Computed values

Task: estimate the r2SCAN+U result for NiPd4O5 (space group Ama2, No. 40).
Answer: net spin moment 0.00 μ_B/atom

Q: What does DFT-PBEsol give for Sc5Cu12Al12 (space group I-43m)?
A: The modulus of rigidity (G) is 53 GPa and the E is 138 GPa.